Simulation summary

gaseous WCl4(OH), name: tetrachloro(hydroxo)tungsten by G0W0@ωB97X-D3(BJ)//ωB97X-D3(BJ) (remark: not checked against measurements) => binding energy of occupied level 19 (counted from the highest, with levels of like energy grouped) 32.3 eV
gaseous VEtCl3, name: trichloro(ethyl)vanadium by G0W0@ωB97X-D3(BJ)//ωB97X-D3(BJ) (remark: not checked against measurements) => binding energy of occupied level 19 (counted from the highest, with levels of like energy grouped) 24.6 eV, binding energy of occupied level 20 (counted from the highest, with levels of like energy grouped) 24.7 eV, binding energy of occupied level 21 (counted from the highest, with levels of like energy grouped) 25.1 eV